formula, symmetry, functional, result
TiAu3, P4/mmm, r2SCAN, mean density of states in a window of roughly ±0.2 eV centred on EF 0.703 states/eV per atom; average band velocity magnitude at EF 4.807 10⁵ m/s
MgCu2SnSe4, I-4, SevenNet-0 (machine-learned potential), G_Hill 13.31 GPa; Hill-averaged Young's modulus 36.61 GPa; C11 60.36 GPa; C12 43.95 GPa; C13 43.68 GPa; C33 58.93 GPa